We ran PBE0-D3(BJ)/SMD//B3LYP-D4 on Ge–Ge bond scission by NH2O⁻ in water for the germanium model cluster GeH2(OH)–GeH3 (explicit solvation by 3 further H2O, 1 mol dm⁻³ etchant, by an associative mechanism) (remark: this method missed its lab check; no saddle was found, so a constrained structure stands in for it) and found that its relative Gibbs energy of TS1 (Ge-O formation, 25 °C, separated reactants taken as zero) is 28.9 kJ/mol.
We ran LC-ωPBE-D3(BJ)/SMD//B3LYP-D4 on the wet-etch step in which H2SO4 in water breaks the In-As bond of the InAs cluster model In(OH)2(H2O)-AsH2 (explicit solvation by 3 extra waters, 1 molar etchant in preassociated form, bond from metal to entering group formed first) (remark: this method missed its lab check; the vibrations don't confirm a saddle; includes the metal's uptake of water; the metal may hold too few waters) and found that its relative Gibbs energy of TS1 (In-O formation, 25 °C, separated reactants taken as zero) is -61.4 kJ/mol.
When the aqueous cleavage of the Si-Ge bond of SiH(GeH3)(OH)-GeH3 (a cluster model of SiGe) by F⁻ with NH4⁺ (3 further explicit waters, etchant at 1 mol/L, its parts already together, associative path) is calculated with ωB97M-V/SMD//B3LYP-D4 (remark: this method missed its lab check; no saddle was found, so a constrained structure stands in for it), the relative Gibbs energy of TS1 (Si-F formation, 25 °C, separated reactants taken as zero) is 29.9 kJ/mol.
When the aqueous oxidation of the Si-Si bond of SiF2-Si on an edge of a ten-atom cage cut from silicon and capped with H, as on a (100) face (a cluster model of silicon) by H2O2 with HCl (3 further explicit waters, etchant at 1 mol/L, its parts already together, multistep oxidation) is calculated with ωB97M-V/C-PCM//B3LYP-D4 (remark: this method missed its lab check; in ωB97M-V/SMD it lies below a neighboring minimum, so is no barrier from that side), the Gibbs free energy difference ΔG at 25 °C of transition state 1 (Si-O formation accompanied by H transfer) with respect to the sum of the isolated reactants is 65.9 kJ/mol.
We ran LC-ωPBE-D3(BJ)/SMD//B3LYP-D4 on Si–O bond scission in Si(CH3)F2-OSiH3, a molecular model of low-k organosilicate glass, via acidic hydrolysis with H3O⁺ in water (explicit solvation by 3 further H2O, 1 mol dm⁻³ etchant, by an associative mechanism) (remark: this method missed its lab check; in ωB97M-V/SMD it lies below a neighboring minimum, so is no barrier from that side; probably too high, as the hydronium must stay beside the bond) and found that its relative Gibbs energy of TS1 (Si-O formation, 25 °C, separated reactants taken as zero) is 88.6 kJ/mol and its Gibbs energy ΔG at 25 °C of transition state 3 (silicon–oxygen bond cleavage accompanied by hydrogen transfer) referenced to infinitely separated reactants is 85.2 kJ/mol.
We ran LC-ωPBE-D3(BJ)/SMD//B3LYP-D4 on aqueous-phase scission of the germanium–silicon bond in GeH2(SiH3)-SiH3 (a molecular model for SiGe) by the OH⁻ ion (1 M etchant, no further explicit water, direct path not via an adduct) (remark: this method missed its lab check; no saddle was found, so a constrained structure stands in for it; with so few waters the separated reactants lie too high, so the etchant seems too reactive) and found that its free energy ΔG at 25 °C of the first activated complex, in which Ge-O forms as Ge-Si breaks, taking the separated reactants as zero is 85.0 kJ/mol.
We ran ωB97M-V/SMD//B3LYP-D4 on oxidation in aqueous solution of the Si-Si bond in SiF2-Si on an edge of a ten-silicon-atom cage capped with H, mimicking a (100) face, by H2O2 together with HF (stepwise oxidation mechanism, with 3 additional explicit waters, etchant as a preformed complex at 1 M) (remark: this method missed its lab check; in ωB97M-V/SMD it lies below a neighboring minimum, so is no barrier from that side) and found that its Gibbs free energy difference ΔG at 25 °C of transition state 1 (Si-O formation accompanied by H transfer) with respect to the sum of the isolated reactants is 37.7 kJ/mol.
When the aqueous cleavage of the Si-Cl bond of Si(SiH3)3-Cl (a cluster model of silicon after a halogen's etch) by acid hydrolysis with H3O⁺ (2 further explicit waters, etchant at 1 mol/L, associative path) is calculated with LC-ωPBE-D3(BJ)/SMD//B3LYP-D4 (remark: this method missed its lab check; no saddle was found, so a constrained structure stands in for it; probably too high, as the hydronium must stay beside the bond), the relative Gibbs energy of TS1 (Si-O formation, 25 °C, separated reactants taken as zero) is 79.1 kJ/mol and the Gibbs free energy of TS2 (Si–Cl bond cleavage with H transfer) relative to the separated reactants at 25 °C is 83.7 kJ/mol.
When the aqueous cleavage of the Ge-O bond of Ge(GeH3)3-OH (a cluster model of germanium) by water (3 further explicit waters, in pure water, associative path) is calculated with LC-ωPBE-D3(BJ)/SMD//B3LYP-D4 (remark: this method missed its lab check; in ωB97M-V/SMD it lies below a neighboring minimum, so is no barrier from that side), the G_rel of the 1st TS (Ge–O formation with 2-fold H transfer, 25 °C, separated reactants as reference) is 105.4 kJ/mol and the Gibbs energy change from the separated reactants to transition state 2 (Ge–O bond scission accompanied by 2 hydrogen transfers) at 25 °C is 104.1 kJ/mol.
When the wet-etch step in which HF in water breaks the Si-Ge bond of the SiGe cluster model SiH(GeH3)F-GeH3 (explicit solvation by 3 further H2O, 1 mol dm⁻³ etchant, by an associative mechanism) is calculated with ωB97M-V/SMD//B3LYP-D4 (remark: this method missed its lab check; in ωB97M-V/SMD it lies below a neighboring minimum, so is no barrier from that side), the Gibbs free energy difference ΔG at 25 °C of transition state 1 (Si-F formation accompanied by H transfer) with respect to the sum of the isolated reactants is 28.0 kJ/mol and the ΔG‡ for H transfer via TS3 measured from the separated reactants at 25 °C is 49.8 kJ/mol.
When the Si–Cl bond-breaking reaction in water between HF and the Si(SiH3)3–Cl cluster model of halogen-etched Si (1 explicit waters beyond the reactants, c(etchant) = 1 mol/L, associative) is calculated with LC-ωPBE-D3(BJ)/SMD//B3LYP-D4 (remark: this method missed its lab check; in ωB97M-V/SMD it lies below a neighboring minimum, so is no barrier from that side), the Gibbs free energy difference ΔG at 25 °C of transition state 1 (Si-F formation accompanied by H transfer) with respect to the sum of the isolated reactants is 48.0 kJ/mol.
When the aqueous oxidation of the Si-B bond of SiF3-BH3⁻ (a cluster model of boron-doped silicon) by peracetic acid (reactants plus 3 explicit H2O, etchant conc. 1 M, multistep oxidative route) is calculated with r2SCAN-D4/SMD//B3LYP-D4 (remark: this method missed its lab check; in ωB97M-V/SMD it lies below a neighboring minimum, so is no barrier from that side), the G_rel of the 1st TS (Si–O formation with 2-fold H transfer, 25 °C, separated reactants as reference) is 75.3 kJ/mol.
When hydrolytic Ge–O scission in aqueous acid (H3O⁺) of the Ge(OH)3-OSiH3 cluster representing the oxide of SiGe (explicit solvation by 2 further H2O, 1 mol dm⁻³ etchant, by an associative mechanism) is calculated with r2SCAN-D4/SMD//B3LYP-D4 (remark: this method missed its lab check; in ωB97M-V/SMD it lies below a neighboring minimum, so is no barrier from that side; probably too high, as the hydronium must stay beside the bond), the Gibbs free energy difference ΔG at 25 °C of transition state 1 (Ge-O formation accompanied by H transfer) with respect to the sum of the isolated reactants is 29.9 kJ/mol.
When wet-etch cleavage of the Hf–O bond of Hf(OH)3–OTi(OH)3 (doped/mixed HfO2 cluster model) by H2O2(aq), O–O preserved (3 additional explicit waters, etchant concentration 1 mol/L, via initial coordination of the entering group to the metal) is calculated with r2SCAN-D4/SMD//B3LYP-D4 (remark: this method missed its lab check; includes the metal's uptake of water; the metal may hold too few waters; forms with a further bridge, which can be much lower, were left out), the relative Gibbs energy of TS1 (Hf-O formation, 25 °C, separated reactants taken as zero) is -27.3 kJ/mol, the G(first intermediate) − G(separated reactants) at 25 °C (intermediate with the bond intact and a new non-water group on the metal) is -51.0 kJ/mol, the ΔG‡(TS2, H transfer) measured from the separated reactants at 25 °C is -53.6 kJ/mol, the second-intermediate free energy referenced to the free reactants (bond not yet broken, entering group other than water bonded to the metal, 25 °C) is -68.8 kJ/mol and the Gibbs free energy of TS3 (2 H transfers) relative to the separated reactants at 25 °C is -40.5 kJ/mol.
We ran PBE0-D3(BJ)/SMD//B3LYP-D4 on aqueous-phase scission of the silicon–oxygen bond in SiF3-OSiH3 (a molecular model for SiO2) by the HF2⁻ ion (explicit solvation by 2 further H2O, 1 mol dm⁻³ etchant, by an associative mechanism) (remark: this method missed its lab check; no saddle was found, so a constrained structure stands in for it) and found that its relative Gibbs energy of TS1 (Si-F formation, 25 °C, separated reactants taken as zero) is 30.4 kJ/mol.
We ran PBE0-D3(BJ)/SMD//B3LYP-D4 on the B-O bond-breaking reaction in wet etching of borosilicate glass (modeled as a BF2-OSi(OH)3 cluster) by aqueous H2F3⁻ (explicit solvation by 3 further H2O, 1 mol dm⁻³ etchant, by an associative mechanism) (remark: this method missed its lab check; no saddle was found, so a constrained structure stands in for it) and found that its G_rel of the 1st TS (B–O formation with 2-fold H transfer, 25 °C, separated reactants as reference) is 10.7 kJ/mol.